Compound & System & Method & Remark & Result \\
\hline
gaseous BCl3(SMe2) & name: trichloro(dimethyl sulfide)boron & binary-encounter-Bethe (BEB) theory on Hartree-Fock orbitals with an ωB97M-V threshold & this method missed its lab check & maximum total electron ionization cross section σ_max 20.0 Å² \\
gaseous InHI2 & name: hydridodiiodoindium & binary-encounter-Bethe (BEB) theory on Hartree-Fock orbitals with an ωB97M-V threshold & this method missed its lab check & maximum total electron ionization cross section σ_max 14.5 Å² \\
gaseous TaH2Cl2 & name: dichlorodihydridotantalum & binary-encounter-Bethe (BEB) theory on G0W0 levels//ωB97X-D3(BJ) & not checked against measurements & maximum total electron ionization cross section σ_max 12.6 Å²; electron energy at the ionization cross section maximum 66 eV \\
gaseous GaMe(NMe2)2 & name: bis(dimethylamido)(methyl)gallium & binary-encounter-Bethe (BEB) theory on G0W0 levels//ωB97X-D3(BJ) & this method missed its lab check & maximum total electron ionization cross section σ_max 23.9 Å² \\
gaseous SiH2MeCl & name: chloro(methyl)silane & binary-encounter-Bethe (BEB) theory on Hartree-Fock orbitals with an ωB97M-V threshold & this method missed its lab check & maximum total electron ionization cross section σ_max 9.74 Å² \\
gaseous GeCl3(OMe) & name: trichloro(methoxy)germane & binary-encounter-Bethe (BEB) theory on G0W0 levels//ωB97X-D3(BJ) & this method missed its lab check & maximum total electron ionization cross section σ_max 17.2 Å² \\
gaseous Pd(CO)3 & name: tricarbonylpalladium & binary-encounter-Bethe (BEB) theory on G0W0 levels//ωB97X-D3(BJ) & not checked against measurements & maximum total electron ionization cross section σ_max 15.3 Å²; electron energy at the ionization cross section maximum 89 eV \\
gaseous PbOF2 & name: difluorooxolead & binary-encounter-Bethe (BEB) theory on G0W0 levels//ωB97X-D3(BJ) & this method missed its lab check; too low, as an outer core shell is left out & maximum total electron ionization cross section σ_max 7.49 Å² \\
gaseous AlMe3(NCMe) & name: (acetonitrile)trimethylaluminium & binary-encounter-Bethe (BEB) theory on G0W0 levels//ωB97X-D3(BJ) & this method missed its lab check & maximum total electron ionization cross section σ_max 20.5 Å² \\
gaseous TaO2Cl & name: chlorodioxotantalum & binary-encounter-Bethe (BEB) theory on G0W0 levels//ωB97X-D3(BJ) & not checked against measurements & maximum total electron ionization cross section σ_max 11.0 Å²; electron energy at the ionization cross section maximum 81 eV \\
gaseous HfMeF3 & name: trifluoro(methyl)hafnium & binary-encounter-Bethe (BEB) theory on G0W0 levels//ωB97X-D3(BJ) & not checked against measurements & maximum total electron ionization cross section σ_max 10.3 Å²; electron energy at the ionization cross section maximum 96 eV \\
gaseous NbO(OH)(OiPr)2 & name: hydroxodiisopropoxooxoniobium & binary-encounter-Bethe (BEB) theory on Hartree-Fock orbitals with an ωB97M-V threshold & not checked against measurements & maximum total electron ionization cross section σ_max 24.6 Å²; electron energy at the ionization cross section maximum 86 eV \\
gaseous SeH(NHMe) & name: hydrido(methylamido)selenium & binary-encounter-Bethe (BEB) theory on G0W0 levels//ωB97X-D3(BJ) & this method missed its lab check & maximum total electron ionization cross section σ_max 10.4 Å² \\
gaseous SiH2(nBu) & name: butyldihydridosilicon & binary-encounter-Bethe (BEB) theory on G0W0 levels//ωB97X-D3(BJ) & this method missed its lab check & maximum total electron ionization cross section σ_max 16.3 Å² \\
gaseous CF2=CH & name: 2,2-difluorovinyl radical & binary-encounter-Bethe (BEB) theory on G0W0 levels//ωB97X-D3(BJ) & this method missed its lab check & maximum total electron ionization cross section σ_max 6.13 Å² \\
gaseous Ir(iPr-amd)(C2H4) & name: (N,N'-diisopropylacetamidinato)(ethylene)iridium & binary-encounter-Bethe (BEB) theory on G0W0 levels//ωB97X-D3(BJ) & not checked against measurements & maximum total electron ionization cross section σ_max 43.7 Å²; electron energy at the ionization cross section maximum 70 eV \\